Calculated properties

r2SCAN run on substitutional In on the Ta site in amorphous Ta50N32O18, sample mean, one value per site (remark: not checked against measurements; a learned potential made the glass; some hops differ from the host atom's; sites were chosen for an easy hop of the host's atom) finished: dopant–vacancy pair binding energy, adjacent Ta vacancy, positive if attractive = 0.36 eV, difference in vacancy-mediated diffusion activation energy from Ta self-diffusion, taken as barrier difference less vacancy binding energy = -0.97 eV
RPBE on r2SCAN geometries run on substitutional Li on the Ta site in amorphous Ta75Si25, sample mean, one value per site (remark: not checked against measurements; a learned potential made the glass; sites were chosen for an easy hop of the host's atom) finished: dopant–vacancy pair binding energy, adjacent Ta vacancy, positive if attractive = 0.18 eV, Em (hop into adjacent Ta vacancy) = 0.17 eV, difference in vacancy-mediated diffusion activation energy from Ta self-diffusion, taken as barrier difference less vacancy binding energy = -0.48 eV
PBEsol on r2SCAN geometries run on substitutional K on the Ta site in amorphous TaN, sample mean, one value per site (remark: not checked against measurements; a learned potential made the glass; some hops don't start from their lowest state; some hops differ from the host atom's; only 1 site gave a value; sites were chosen for an easy hop of the host's atom) finished: dopant–vacancy pair binding energy, adjacent Ta vacancy, positive if attractive = 0.75 eV
RPBE on r2SCAN geometries run on substitutional Ag on the Ta site in amorphous TaC, sample mean, one value per site (remark: not checked against measurements; a learned potential made the glass; some hops differ from the host atom's; only 2 sites gave a value; sites were chosen for an easy hop of the host's atom) finished: dopant–vacancy pair binding energy, adjacent Ta vacancy, positive if attractive = 0.08 eV
r2SCAN run on substitutional V on the Ta site in amorphous Cu50Ta50, sample mean, one value per site (remark: not checked against measurements; a learned potential made the glass; only 2 sites gave a value; sites were chosen for an easy hop of the host's atom) finished: dopant–vacancy pair binding energy, adjacent Ta vacancy, positive if attractive = -0.19 eV, Em (hop into adjacent Ta vacancy) = 0.40 eV